r2SCAN molecular dynamics predicts that one impact of a neutral 50 eV Kr atom on Cl:Si₀.₅Ge₀.₅(100)-2×1 with one terminal Cl on each of the two atoms of every dimer (θ_i = 0°, b = 0.53 Å from Cl at +2.0 Å and 1.22 Å from Ge at 0 Å relative to the top, T_slab = 0 K) (remark: one trajectory, not a mean) has a projectile–Cl d_min over the whole run of 1.61 Å, a projectile–Ge d_min over the whole run of 2.80 Å, a projectile–Si d_min over the whole run of 2.23 Å, a max. recoil energy (target Si atoms) of 13.07 eV, a max. recoil energy (target Ge atoms) of 27.21 eV and a max. recoil energy (target Cl atoms) of 13.70 eV.